Calculated properties

Compound; Symmetry; System; Functional; Remark; Result
pristine monoclinic HfO2(-111); -; "N atom (in C8H24N4Ta; bonded to 2 C and Ta; N-C 1.46 Å, N-Ta 1.99 Å) of the adsorbed product of the step Ta(NMe2)5 → Ta(NMe2)4* + NMe2*, 0.76 nm⁻² coverage"; r2SCAN on r2SCAN+rVV10 geometries; the product may have lower forms; "ground-state partial charge on N from Bader analysis -1.26 e; final-state Bader charge of N, including the core-hole charge -1.18 e; ΔN_Bader of the adsorbate (core-hole state minus ground state, overestimates charge transfer) 0.25"
zinc-blende gallium(III) phosphide; F-43m, cubic; O–N defect pair (O_P–N_P), charge 0, spin 1/2, about Cs symmetry, nucleus: Ga with 1 N at 2.02 Å and 3 P at 2.38 to 2.40 Å, 3.35 Å from the atom with the most spin; DD-PBE0 on HSE06 geometries; the isotropic part lacks core polarization; "gallium-69 contact hyperfine constant 105 MHz; anisotropic part (A∥ − a_iso)/2 of the ⁶⁹Ga hyperfine interaction 4.75 MHz"
rock salt ZnO with Zr on 2.08% of the cation sites and compensating vacancies on 2.08% of the cation sites; -; stress-free, one quasi-random Zn46ZrO48 cell; r2SCAN+rVV10; -; volume per cation 19.34 Å³
reaction SiH2Cl2* → SiH2Cl* + Cl* on Ni-terminated δ-Ni2Si(100) (axes b < a < c) precovered with 5.7 Cl per nm²; -; surface cell area 1.05 nm²; harmonic transition-state theory on RPBE//rev-vdW-DF2; the barrier may be too high, as the path starts above the reactants' lowest state; "log₁₀(k_−1/s⁻¹), reverse step, per site with θ = 1 for each reacting adsorbate, T = 300 °C 5.3; decadic logarithm of the reactive sticking coefficient at 300 °C in the absence of blocking by the layer -11.6"
gaseous Rh(CH3O)3; -; -; PBE0-D3(BJ)//ωB97X-D3(BJ); -; S–T gap (E_triplet − E_singlet) 28.2 kJ mol⁻¹
ceria (cerium(IV) oxide); -; O vacancy (V_O), charge +2, atom: O with 4 Ce at 2.30 to 2.50 Å, 2.5 Å from the defect; HSE06 ΔSCF on r2SCAN geometries; such values missed their lab check; O 1s core-electron binding energy shift (ΔCEBE) relative to the pristine lattice 0.31 eV
the aqueous cleavage of the Nb-N bond of NbO(OH)2-NHNbO(OH)2 (a cluster model of the oxidised surface of a nitride of Nb) by HCl; -; 3 further explicit waters, etchant at 1 mol/L, its parts already together, a path on which the metal first binds the new group; ωB97M-V/SMD//B3LYP-D4; "this method missed its lab check; includes the metal's uptake of water; the metal may hold too few waters; forms with a further bridge, which can be much lower, were left out"; "Gibbs free energy of the reactant complex relative to the separated reactants at 25 °C -93.8 kJ mol⁻¹; ΔG(separated reactants → intermediate) at 25 °C, with the bond still intact and a new ligand other than water on the metal -104.6 kJ mol⁻¹; free-energy change from the separated reactants to the second transition state (Nb–N bond scission accompanied by hydrogen transfer) at 25 °C -72.1 kJ mol⁻¹; Gibbs free energy change from the separated reactants to the product complex at 25 °C -144.2 kJ mol⁻¹"
SiBr3CH3* ⟶ SiBr2CH3* + Br* on the Si-terminated ZrSi2(021) surface (c < a < b); -; -; optB88-vdW//rev-vdW-DF2; not checked against measurements; ΔE_r (each adsorbed species calculated separately) -1.64 eV